{"formula": "AlGeNi2Si2", "sg": "P21", "xc": "WC", "remark": "doubtful: it includes the strain energy of another functional's geometry", "heat of formation [eV/atom]": -0.4}